With DFT-HSE06, we obtain for a Bi_{Te} center (site 1 of 3) in ordered Hg0.25Zn0.75Te (Pmn21) (on 1 of 16 sublattice sites) a calculated largest gap near EF of 1.304 eV and a calculated HOMO-LUMO energy gap ΔEHL of 0.000 eV.
Calculations on SrMg2P2(11-20) surface (P-3m1) (8.6 Å thick film) with DFT-HSE06 yield an ionization potential of 4.69 eV.
Calculations on Cu2InSeS2(010) surface (Cc) (17.4 Å thick film) with DFT-PBEsol yield a work function Φ of 5.51 eV.
Calculations on a V_{Se} (q = 0) center (site 4 of 4) in HfZr3S4Se4 (P1) (24-site supercell, all Δμ = 0 relative to the elemental phases) with r2SCAN+D3(BJ) yield a defect formation enthalpy ΔHf of 3.79 eV.
With AM05, we obtain for MoSi2-type Ti2Pd (I4/mmm) a DOS within ~0.2 eV of EF of 0.649 states/eV per atom and a ⟨vF⟩ of 4.074 10⁵ m/s.
Calculations on MgScAu4Zn2 (R-3m) with DFT-HSE06 yield a DOS within ~0.4 eV of EF of 0.267 states/eV per atom.
Calculations on InCdTiCl6 (P312) with PET-OMat-S (machine-learned potential) yield a lowest zone-centre optic mode frequency (negative when imaginary) of 30.12 cm⁻¹.
With PBEsol+DMFT, we obtain for Nb2AgAuIn2 (Amm2) a largest paramagnetic-state d-shell local moment at long times of 0.423 Bohr magnetons, a maximum short-time (τ = 0) d-shell moment of 1.855 Bohr magnetons and a mass enhancement factor of 1.279.
Calculations on Hf6Co4Cu5Au (Amm2) with PET-OMat-S (machine-learned potential) yield an enthalpy of formation of -0.32 eV atom⁻¹.
With DFT-PBEsol, we obtain for an In_{Sn} center in dicalcium stannate (Imma) (on 1 of 4 sublattice sites) (remark: doubtful: the moment doesn't fit the electron count, so bands are partly filled on this k-mesh) a total magnetic moment per cell of 0.666 Bohr magnetons and a maximum atom-resolved spin moment of 0.092 Bohr magnetons.
With SevenNet-0 (machine-learned potential), we obtain for a N_{O} center (site 1 of 3) in LiBa5Nb4O15 (R-3m) (on 1 of 15 sublattice sites) a ΔE_sub of 3.24 eV.
Calculations on Ga7P2AsSb4 (R3m) with DFT-r2SCAN yield a lattice parameter a of 4.158 angstrom and a lattice parameter c of 71.38 angstrom.